Crystal; System; Theory; Remark; Result
low-cristobalite SiO2(101) carrying 4.9 single (non-geminal) silanols per nm²; reaction Mo(CO)6 → Mo(CO)5* + CO, A = 1.63 nm², P = 10 Pa; transition-state theory on optB88-vdW//r²SCAN+rVV10; not checked against measurements; "Arrhenius activation energy of desorption of the gaseous product (250 °C) 0.15 eV; log10 of the rate constant of desorption of the gaseous product in s⁻¹ (250 °C) 12.4"
aminated monoclinic HfO2(001) with 3.8 × 10¹⁴ cm⁻² bridging NH2 and 3.8 × 10¹⁴ cm⁻² bridging OH; "reaction [C6H6N]* + HfCl4 → Cl* + [C6H6N]HfCl3 at a full inhibitor layer of aniline (bound by aniline + NH2* → C6H6N* + NH3; 3.8 per nm²), A = 1.06 nm², P = 10 Pa"; transition-state theory on ωB97M-V//r²SCAN+rVV10; "not checked against measurements; in the adsorbed product the ligand only bridges to the surface; the slab has a lower form; with estimated vibrations"; "Arrhenius activation energy of desorption of the gaseous product (250 °C) 2.00 eV; log10 of the rate constant of desorption of the gaseous product in s⁻¹ (250 °C) 0.0"
a-Al2O3 (7.2 OH/nm²); "reaction C8H11O3Si* + H2 → C8H12O3Si + H* at a full inhibitor layer of trimethoxy(phenyl)silane (bound by SiPh(OMe)3 + H* → SiC8H11O2* + CH4O; 1.8 per nm²), A = 1.11 nm², P = 10 Pa"; transition-state theory on HSE06-D3(BJ)//r²SCAN+rVV10; "r2SCAN+rVV10 missed its lab check on layers' densities and losses; one patch of a glass that a learned potential made; other bonds change too; the slab has a lower form; with estimated vibrations"; "Arrhenius activation energy of desorption of the gaseous product (250 °C) 1.77 eV; log10 of the rate constant of desorption of the gaseous product in s⁻¹ (250 °C) 4.1"
pristine Mo(110); "reaction C8H20NSi* + H2 → SiMe2(nBu)(NMe2) + H* at a full inhibitor layer of butyl(dimethylamino)dimethylsilane (bound by SiMe2(nBu)(NMe2) → SiC8H20N* + ½ H2; 2.0 per nm²), A = 1.54 nm², P = 10 Pa"; transition-state theory on r²SCAN+rVV10; this method missed its lab check on layers' densities and losses; "Arrhenius activation energy of desorption of the gaseous product (250 °C) 1.11 eV; log10 of the prefactor of desorption of the gaseous product in s⁻¹ (250 °C) 19.7; log10 of the rate constant of desorption of the gaseous product in s⁻¹ (250 °C) 8.9"
amorphous Si3N4 with 4.3×10¹⁴ cm⁻² NH2 and 4.3×10¹⁴ cm⁻² NH; "reaction N-H* + Ru(EtCp)2 → N-Ru(EtCp)* + EtCpH (Ru(EtCp)2 = bis(ethylcyclopentadienyl)ruthenium) at a full inhibitor layer of (3-aminopropyl)triethoxysilane (bound by APTES → SiC9H22NO3* + H*; 1.7 per nm²), less one molecule per cell,, A = 1.16 nm², P = 10 Pa"; transition-state theory on HSE06-D3(BJ)//r²SCAN+rVV10; "not checked against measurements; its edge-sharing tetrahedra may be unusually reactive; one patch of a glass that a learned potential made; the separated products may be too high; the slab has a lower form; with estimated vibrations"; "Arrhenius activation energy of desorption of the gaseous product (250 °C) 0.75 eV; log10 of the rate constant of desorption of the gaseous product in s⁻¹ (250 °C) 11.2"